According to r2SCAN ΔSCF on r2SCAN+rVV10 geometries, a C atom (in C9H24N3Zr; bonded to 3 H and N; 3.3 Å above the adsorbate-free surface's top heavy atom) of the adsorbed product of the step O-H* + Zr(NEtMe)4 → O-Zr(NEtMe)3* + HNEtMe on (101) surface of α-cristobalite SiO₂ with a single-silanol density of 4.9 nm⁻² (coverage 0.61 × 10¹⁴ cm⁻²) (remark: not checked against measurements; the product may have lower forms) has a ΔE_B C 1s relative to Zr(NEtMe)4 in the gas phase, C with 3 H and N neighbours, averaged over 4 atoms of 0.29 eV, an initial-state part of the C 1s shift (relative to C bonded to 3 H and N in gaseous Zr(NEtMe)4, a mean over 4 such atoms) of 0.69 eV and a final-state (screening) part of the C 1s shift (relative to C bonded to 3 H and N in gaseous Zr(NEtMe)4, a mean over 4 such atoms) of -0.40 eV.
At the RPBE ΔSCF on r2SCAN+rVV10 geometries level, a C atom (in C14H18Ru; bonded to H, 2 C and Ru; one of 4 alike) of reacted Ru(EtCp)2 (rearranged) on bare Ru(0001) slab (coverage 0.99 × 10¹⁴ cm⁻²) (remark: not checked against measurements; other products may be lower) shows a core-level C 1s binding-energy shift (relative to C bonded to H, 2 C and Ru in gaseous Ru(EtCp)2, a mean over 8 such atoms, after adding the adsorbate-free surface's work function) of -0.42 eV.